Simulation summary

Calculations on tetragonal InCu$_2$La$_3$ (P4/mmm, tetragonal) with DFT-r2SCAN yield a σ$_{abs}$/V for a small spherical nanoparticle in water at λ = 400–700 nm of 20 μm²/μm³ and a σ$_{abs}$/V for a small spherical nanoparticle in water at λ = 700–1350 nm of 6.1 μm²/μm³.
Calculations on cubic IrBiRa$_2$O$_6$ (Fm$\bar{3}$m, cubic) with DFT-r2SCAN yield a σ$_{abs}$/V for a small spherical nanoparticle in water at λ = 400–700 nm of 4.9 μm²/μm³ and a σ$_{abs}$/V for a small spherical nanoparticle in water at λ = 700–1350 nm of 0.89 μm²/μm³.
With DFT-r2SCAN, we obtain for BaPt4Si12 (Im-3) a σ$_{abs}$/V for a small spherical nanoparticle in water at λ = 400–700 nm of 18 μm²/μm³ and a σ$_{abs}$/V for a small spherical nanoparticle in water at λ = 700–1350 nm of 5.5 μm²/μm³.
Calculations on hexagonal SnAg$_2$La (P6$_3$/mmc, hexagonal) with DFT-r2SCAN yield a σ$_{abs}$/V for a small spherical nanoparticle in water at λ = 400–700 nm of 15 μm²/μm³ and a σ$_{abs}$/V for a small spherical nanoparticle in water at λ = 700–1350 nm of 7.6 μm²/μm³.
Calculations on rhombohedral AlAu$_4$Ag$_2$Y (R$\bar{3}$m, rhombohedral) with DFT-r2SCAN yield a σ$_{abs}$/V for a small spherical nanoparticle in water at λ = 400–700 nm of 17 μm²/μm³ and a σ$_{abs}$/V for a small spherical nanoparticle in water at λ = 700–1350 nm of 3.3 μm²/μm³.
Calculations on Ca2CoGa4Ge2 (I4/mmm) with DFT-r2SCAN yield a σ$_{abs}$/V for a small spherical nanoparticle in water at λ = 400–700 nm of 12 μm²/μm³ and a σ$_{abs}$/V for a small spherical nanoparticle in water at λ = 700–1350 nm of 4.5 μm²/μm³.
Calculations on Cu2TiAl (Fm-3m) with DFT-r2SCAN yield a σ$_{abs}$/V for a small spherical nanoparticle in water at λ = 400–700 nm of 16 μm²/μm³ and a σ$_{abs}$/V for a small spherical nanoparticle in water at λ = 700–1350 nm of 6.7 μm²/μm³.
Calculations on orthorhombic Zn$_2$LaAsN (Cmcm, orthorhombic) with DFT-r2SCAN yield a σ$_{abs}$/V for a small spherical nanoparticle in water at λ = 400–700 nm of 17 μm²/μm³ and a σ$_{abs}$/V for a small spherical nanoparticle in water at λ = 700–1350 nm of 5.9 μm²/μm³.
Calculations on Mg6GaBi (Amm2) with DFT-r2SCAN yield a σ$_{abs}$/V for a small spherical nanoparticle in water at λ = 400–700 nm of 7.3 μm²/μm³ and a σ$_{abs}$/V for a small spherical nanoparticle in water at λ = 700–1350 nm of 1.9 μm²/μm³.
Calculations on orthorhombic PtRhMoV (Pmmm, orthorhombic) with DFT-r2SCAN yield a σ$_{abs}$/V for a small spherical nanoparticle in water at λ = 400–700 nm of 7.9 μm²/μm³ and a σ$_{abs}$/V for a small spherical nanoparticle in water at λ = 700–1350 nm of 3.1 μm²/μm³.
With DFT-r2SCAN, we obtain for hexagonal Zr$_3$Hf$_4$ (P6$_3$/m, hexagonal) a σ$_{abs}$/V for a small spherical nanoparticle in water at λ = 400–700 nm of 11 μm²/μm³ and a σ$_{abs}$/V for a small spherical nanoparticle in water at λ = 700–1350 nm of 4.1 μm²/μm³.
Calculations on Y2Rh5InB2 (P4/mbm) with DFT-r2SCAN yield a σ$_{abs}$/V for a small spherical nanoparticle in water at λ = 400–700 nm of 15 μm²/μm³ and a σ$_{abs}$/V for a small spherical nanoparticle in water at λ = 700–1350 nm of 5.8 μm²/μm³.
Calculations on Ba4CaMg3 (Pmmm) with DFT-r2SCAN yield a σ$_{abs}$/V for a small spherical nanoparticle in water at λ = 400–700 nm of 34 μm²/μm³ and a σ$_{abs}$/V for a small spherical nanoparticle in water at λ = 700–1350 nm of 9.0 μm²/μm³.
With DFT-r2SCAN, we obtain for tetragonal Zn$_3$Hf$_2$Mg (P4/mmm, tetragonal) a σ$_{abs}$/V for a small spherical nanoparticle in water at λ = 400–700 nm of 15 μm²/μm³ and a σ$_{abs}$/V for a small spherical nanoparticle in water at λ = 700–1350 nm of 5.9 μm²/μm³.
With DFT-r2SCAN, we obtain for hexagonal InZr$_4$C$_2$P (P$\bar{6}$m2, hexagonal) a σ$_{abs}$/V for a small spherical nanoparticle in water at λ = 400–700 nm of 15 μm²/μm³ and a σ$_{abs}$/V for a small spherical nanoparticle in water at λ = 700–1350 nm of 5.6 μm²/μm³.
Calculations on ScPt2Al (Pmmm) with DFT-r2SCAN yield a σ$_{abs}$/V for a small spherical nanoparticle in water at λ = 400–700 nm of 21 μm²/μm³ and a σ$_{abs}$/V for a small spherical nanoparticle in water at λ = 700–1350 nm of 5.5 μm²/μm³.